r2SCAN+U gives NiPtO4 (No. 109) a position of the reflectivity dip of 520 nm and a reflectivity at the bottom of the spectral dip of 19 %.
r²SCAN gives SrRhAg (Imma) an unscreened Drude plasma frequency ħω_p of 3.30 eV, a lowest bare plasma energy over all polarisations of 2.75 eV, a lowest plasmon energy of 21.36 eV, a negative of the ratio of the real to the imaginary part of the permittivity at 633 nm of 0.06, a solar energy absorption of an opaque layer of 42 % and a luminous transmittance of a 10 nm thick film of 26 %.
r²SCAN gives Ba4Sr3In (P4/mmm) a formation energy of -0.2 eV atom⁻¹.
r2SCAN+rVV10 gives Ca2IrB (No. 160) a mean atoms-in-molecules (AIM) charge on Ir of -1.66 e and a mean atoms-in-molecules (AIM) charge on B of -0.09 e.
r²SCAN gives PoO2 (Fm-3m) a B/G ratio of 2.22, a longitudinal elastic wave velocity (vl) of 5.47 km/s, a vt of 2.90 km/s, a vm of 3.25 km/s, a ΘD of 406 K and an amorphous limit of the lattice thermal conductivity of 1.1 W/(m·K).
r²SCAN gives Pd6CuZn (P4/mmm) a Pd 4d projected DOS at the Fermi level (states/eV per Pd atom) of 1.21, a Cu 3d projected DOS at the Fermi level (states/eV per Cu atom) of 0.20 and a Zn 3d projected DOS at the Fermi level (states/eV per Zn atom) of 0.008.
r²SCAN predicts that AgCrHfS4 (Imma) has an atomic volume of 20 Å3/atom.
r²SCAN predicts that Sr2Cu3O4Cl2 (No. 139) has an electron density-of-states effective mass of 1.9 m_e, an effective DOS Nc (T = 300 K) of 6.5e+19 cm^-3, a gap to the next-higher conduction band in the same spin channel of 0.69 eV, an energy distance to the bottom of the conduction band of opposite spin of 0.04 eV, a mh* of 1.4 m_e and a hole density-of-states effective mass of 2.1 m_e.
r²SCAN predicts that ordered Hf0.5Zr1.5Se3 (No. 12) has an Im ε_inter at ħω = 0.5 eV of 5.1, an Im ε_inter at ħω = 0.75 eV of 9.1, an Im ε_inter at ħω = 1 eV of 28, an Im ε_inter at ħω = 1.25 eV of 18, an Im ε_inter at ħω = 1.5 eV of 7.9 and an Im ε_inter at ħω = 2 eV of 4.5.
r²SCAN predicts that MoCrMnGa (No. 216) has an Im ε_inter at ħω = 0.5 eV of 23, an Im ε_inter at ħω = 0.75 eV of 18, an Im ε_inter at ħω = 1 eV of 24, an Im ε_inter at ħω = 1.25 eV of 27, an Im ε_inter at ħω = 1.5 eV of 29 and an Im ε_inter at ħω = 2 eV of 25.
r²SCAN gives PdCuGe (C2/m) a Pd-site Vzz of -2.89 ×10²¹ V/m², an electric field gradient asymmetry η at the palladium nucleus of 0.65, a modulus of the palladium nuclear quadrupole coupling e²Qq/h of 46.1 MHz, a highest ν_NQR(Pd) of 12.9 MHz, a Cu-site Vzz of 1.31 ×10²¹ V/m² and an electric field gradient asymmetry η at the copper nucleus of 0.51.
r²SCAN gives La4Rh3Zn (No. 25) a Zn-site Vzz of 6.26 ×10²¹ V/m², an electric field gradient asymmetry η at the zinc nucleus of 0.50, a modulus of the zinc nuclear quadrupole coupling e²Qq/h of 18.5 MHz and a highest ν_NQR(Zn) of 5.31 MHz.